DFT results

1. TaSiC2 (P-4m2, tetragonal), substitutional Zr impurity at the Ta site, 1 of 8 replaced: LDA (remark: doubtful: it includes the strain energy of another functional's geometry) substitution energy -0.47 eV
2. Ta3W4Mo (R3): r2SCAN+rVV10 density of states within about 0.4 eV of the Fermi level 0.706 states/eV per atom
3. OsK2Cs2O4 (010) (C2/m, monoclinic), 12.8 Å thick layer: PBEsol largest spin moment on one atom 0.903 μB
4. VHfO4 (010) (P2_1/c, monoclinic), 7.7 Å thick layer: HSE06 ionization potential 6.51 eV
5. Zn8Cu4Ag (C2/m, monoclinic), neutral H interstitial defect, vs. pure elements, 26 atoms/cell: rMS-RPBEl (remark: doubtful: it includes the strain energy of another functional's geometry) defect formation energy 1.04 eV
6. Ti2CO (P4/mmm, tetragonal): PBEsol calculated band gap 0.00 eV
7. ordered GaTe0.375Se0.625 (Cm, monoclinic), freestanding sheet, 1L: r2SCAN+D3(BJ) calculated band gap 1.93 eV
8. CoV2BaO8 (10-10) (P-3, trigonal), 13.4 Å thick layer: PBEsol+DMFT largest lasting moment of a d shell in the paramagnet 0.999 μB, largest instantaneous moment of a d shell 1.564 μB
9. Pd2PtLa2 (010) (Immm, orthorhombic), 13.3 Å thick layer: MACE-MPA-0 (machine-learned potential) surface energy 0.71 J/m²
10. BaB2GeO6 (R-3, rhombohedral), substitutional Al impurity at the Ge site, 1 of 7 replaced: r²SCAN substitution energy -1.80 eV
11. Sn3IrLa, slab cut parallel to the (100) plane, ~10 Å thick, indexed on the ordered crystal's axes: BLYP density of states within about 0.2 eV of the Fermi level 0.470 states/eV per atom
12. Zr2B (R3m, rhombohedral), neutral Zr monovacancy (site 2 of 4), 24-atom cell, Zr-rich growth conditions: r2SCAN+SOC (remark: doubtful: it includes the strain energy of another functional's geometry) defect formation energy 4.08 eV
13. Ti2Pt2Pd (P4/mbm): r²SCAN density of states within about 0.2 eV of the Fermi level 0.580 states/eV per atom
14. NiC4N2H8O4 (C2/m, monoclinic): r2SCAN+rVV10 mean spacing of the layers 4.116 Å
15. Au2Ni2Co2Mn2N (Fmmm, orthorhombic): PBEsol+DMFT largest lasting moment of a d shell in the paramagnet 3.439 μB, largest instantaneous moment of a d shell 3.627 μB
16. Ru6ZrHf5 (010) (Cmmm, orthorhombic), 13.6 Å thick layer: r²SCAN surface energy 2.54 J/m²